bilayer of WSiGeN4 (N-Si-N-W-N-Ge-N from the bottom) on WSi2N4 midway between AbBcBbA BaAcAaB and AbBcBbA CbBaBbC stacking, sites lettered from the bottom, anions in capitals, strained to a common lattice; HSE06-D3(BJ) on r2SCAN+rVV10 geometries (remark: not checked against measurements; sensitive to the layer spacing, which this method didn't relax); E − E(AbBcBbA BaAcAaB): 56.49 meV per unit cell
Al(CH3) adsorbed on Al-terminated γ-TiAl(110) precovered with 15.3 Al per nm², 1.37 nm² cell; r2SCAN+rVV10//rev-vdW-DF2 (remark: the same calculation in rev-vdW-DF2 missed its lab check on clean surfaces; the slab's lower magnetic state isn't used); formation energy, ΔE_form, using solid Al, CH4 gas and H2 gas as references: -0.28 eV; adsorption energy difference from the bare surface (positive if weaker): 0.05 eV
bare hexagonal La2O3(0001), C atom (in C2H5S; bonded to 2 H, C and S) of reacted EtSH (split into C2H5S (on La) and H (on O)), coverage 0.83 per nm²; PBEsol ΔSCF on r2SCAN+rVV10 geometries (remark: its lab check passed, but had no case like this; other products may be lower; a little less sure, as it converged slowly); BE(C 1s) relative to E_vac of the surface prior to adsorption (single-line experimental calibration): 289.53 eV
rock salt Al0.67Sc0.33N with P on 4.17% of the anion sites, stress-free, one quasi-random Al32Sc16P2N46 cell; PBEsol (remark: not checked against measurements); cell length a: 4.261 Å
Al(CH3CH(CH2)CH3)F2 adsorbed on Al/Ru-terminated RuAl(110); rev-vdW-DF2 (remark: this method missed its lab check on binding energies); harmonic Gibbs free energy of adsorption at 10 Pa and 200 °C: -0.58 eV; harmonic Gibbs free energy of adsorption at 10 Pa and 300 °C: -0.30 eV; harmonic Gibbs free energy of adsorption at 10 Pa and 400 °C: -0.03 eV
an O vacancy with added F near the interface of amorphous HfO2 on amorphous Al2O3, 0.1 Å into the amorphous Al2O3 from interface 1; r2SCAN (remark: one site in one model; the defect moves or rebonds away from this site; a lower structure may be missing; includes a wider rearrangement of the stack; not checked against measurements); binding energy of F relative to a free F atom (positive if bound), Fermi level at the VBM of amorphous HfO2: 2.39 eV; binding energy of F relative to a free F atom (positive if bound), Fermi level at midgap of amorphous HfO2: 4.61 eV
gaseous Sb(OMe)2, name: dimethoxoantimony; binary-encounter-Bethe (BEB) theory on G0W0 levels//ωB97X-D3(BJ) (remark: not checked against measurements); Maxwellian electron-impact ionization rate coefficient at Te = 2 eV: 5.7e-16 m³/s; Maxwellian electron-impact ionization rate coefficient at Te = 3 eV: 3.7e-15 m³/s; Maxwellian electron-impact ionization rate coefficient at Te = 5 eV: 2.1e-14 m³/s; Maxwellian electron-impact ionization rate coefficient at Te = 10 eV: 1e-13 m³/s
vacuum-separated Hf0.5Zr0.5O2 (-111) slab containing 6 cation layers and constructed from the monoclinic structure (space group P21/c), Hf and Zr in alternate planes, bare, doped with 1 La for Hf and 1 F for O per 44 Å² cell, dopants in the second cation layer; r2SCAN+rVV10 (remark: not checked against measurements); mean change on doping in the bond vectors of cation layer 1, counted from the face near the dopants: 0.16 Å; mean change on doping in the bond vectors of cation layer 2, counted from the face near the dopants: 0.25 Å; mean change on doping in the bond vectors of cation layer 3, counted from the face near the dopants: 0.10 Å; mean change on doping in the bond vectors of cation layer 4, counted from the face near the dopants: 0.03 Å; mean change on doping in the bond vectors of cation layer 5, counted from the face near the dopants: 0.01 Å; mean change on doping in the bond vectors of cation layer 6, counted from the face near the dopants: 0.00 Å
H3PO4 attack on a Si(OSiH3)F2-OSiH3 cluster representing SiO2 with Si–O bond rupture in aqueous medium, 6 further explicit waters, etchant at 1 mol/L, associative path; ωB97M-V/SMD//B3LYP-D4 (remark: this method missed its lab check); Gibbs free energy of the product complex relative to the separated reactants at 25 °C: 48.3 kJ/mol
GaF3(01-12) plus one GaF3 unit, reaction GaI2* + F* → GaFI2(g) at the added Ga atom (originally bonded to 6 F), 2.01 nm² cell; rev-vdW-DF2//r2SCAN+rVV10 (remark: not checked against measurements); E_des of the etch product: 1.97 eV
As diffusion along the Σ11 (113)[1-10] symmetric tilt grain boundary in fcc Ir; PBEsol (remark: the same calculation in r2SCAN missed its lab check); energy of the segregated solute minus that at its most stable site in bulk Ir: -0.83 eV
initially unterminated α-Al2O3(0001) carrying O-to-2 F replacements at 10.2 per nm², recoil ejection of AlF from the surface, kick along the outward normal to the group AlF as a whole with ligands that it shared with its neighbours, which has 1 Al-O, 3 Al-F and 1 F-Al bonds to the surface and whose Al lies 2.74 Å below the highest atom, 1.37 nm² cell at 0 K, one trajectory after a recoil of 19.17 eV; r2SCAN molecular dynamics; PE gain (t = 6.04 fs): 1.95 eV; PE gain (t = 12.22 fs): 4.36 eV; PE gain (t = 18.79 fs): 6.53 eV; PE gain (t = 26.94 fs): 7.59 eV; PE gain (t = 37.43 fs): 7.54 eV; PE gain (t = 51.76 fs): 7.46 eV
Si(110), with one H on each top Si atom, etch step (*Si)(*SiH)2Si• + BCl3(g) → (*Si)(*SiH)2SiCl + BCl2(g) (the dangling bond taking Cl from BCl3), 1.25 nm² cell; r2SCAN+rVV10 (remark: its k-points omit Γ, so the gap may be too wide); E_LUMO of the reacted slab (E_vac = 0, any gas product removed): -3.39 eV
hydrolysis of the Ge-H bond of Ge(SiH3)3-H (a cluster model of SiGe) by water assisted by H3PO4 in aqueous solution, 3 further explicit waters, etchant at 1 mol/L, direct path with no adduct; LC-ωPBE-D3(BJ)/SMD//B3LYP-D4 (remark: this method missed its lab check; the change with temperature is unreliable; ωB97M-V's barriers for Ge and SiGe are far above those from measured etch rates); log₁₀(k_TST/s⁻¹) per bond (80 °C, [etchant] = 1 M): -11.2; log₁₀(k_TST/s⁻¹) per bond (160 °C, [etchant] = 1 M): -8.5
alpha-GaN, Sc_Ga–F_i pair, net spin 1 μB at charge 0 and 0 μB at charge -1; HISS (remark: one charge is never the lowest (negative U); one vibration describes it poorly; from an extrapolated curve; such barriers missed their lab check, and real ones can be far lower); Marcus-theory energy barrier to electron capture, initial charge 0: 0.31 eV; classical thermal barrier for hole capture from the 1D configuration-coordinate model, starting charge state -1: 0.04 eV; nonradiative hole capture barrier in the Marcus approximation, charge state -1 before capture: 0.09 eV
W2N in I41/amd, No. 141, freestanding [110]-oriented nanowire, 0.48 nm in diameter,, 9 atoms per repeat, as W6N3, 300 K, current along the wire; RPBE on rescaled r2SCAN geometries (remark: not checked against measurements; partly reconstructed from the ideal cut; functionals differ widely on its moments); ballistic conductance: 1.16 G₀; area-specific ballistic conductance G_bal/A: 0.493 ×10¹⁵ S/m²; Sharvin conductance per unit area relative to the bulk value: 0.565; conductivity normalised by its bulk value at the same constant τ: 0.357; fraction of the ballistic conductance carried by the more conductive spin channel: 56 %